First-principles data

amorphous InGaZnO4 of low density (5.53 g/cm³), O atom (bonded to 1 In and 2 Ga; to 1 In and 3 Ga without the defect; 2.89 Å from the defect) at interstitial H (charge +1; as a hydroxyl; nearest metals Zn at 2.5 Å, Ga at 2.7 Å, In at 2.8 Å, Zn at 2.9 Å and Zn at 3.0 Å) | r2SCAN meta-GGA (remark: not checked against measurements; a learned potential made the glass; without the cell's charged background, about 0.2 eV higher per unit of positive charge; with the core hole its sign may differ) | initial-state contribution to the O 1s binding energy shift from the average over O atoms in the defect-free film 0.55 eV | initial-state oxygen 1s core-electron binding energy minus that of the same atom without the defect 0.15 eV
amorphous In-Ga-Zn oxide (In:Ga:Zn = 2:1:2), O atom (bonded to 1 In, 1 Ga and 1 Zn; 2.60 Å from the defect) at an O vacancy (charge +2; the missing O was bonded to 1 In and 2 Ga; nearest metals Ga at 2.6 Å, In at 2.7 Å, Ga at 2.8 Å, Zn at 3.3 Å and Ga at 3.3 Å) | r2SCAN meta-GGA (remark: not checked against measurements; a learned potential made the glass; without the cell's charged background, about 0.2 eV higher per unit of positive charge; with the core hole its sign may differ) | initial-state contribution to the O 1s binding energy shift from the average over O atoms in the defect-free film 0.09 eV | initial-state oxygen 1s core-electron binding energy minus that of the same atom without the defect 0.20 eV
amorphous gallium zinc oxide with an atomic Ga:Zn ratio of 1:1, O atom (bonded to 1 Ga and 3 Zn; 3.24 Å from the defect) at an O vacancy holding one H (charge +1; as H on metal; the missing O was bonded to 2 Ga and 2 Zn; nearest metals Zn at 1.8 Å, Zn at 2.0 Å, Ga at 2.5 Å, Zn at 3.0 Å and Ga at 3.0 Å) | r2SCAN meta-GGA (remark: not checked against measurements; a learned potential made the glass; without the cell's charged background, about 0.2 eV higher per unit of positive charge; with the core hole its sign may differ) | initial-state contribution to the O 1s binding energy shift from the average over O atoms in the defect-free film 0.26 eV | initial-state oxygen 1s core-electron binding energy minus that of the same atom without the defect -0.01 eV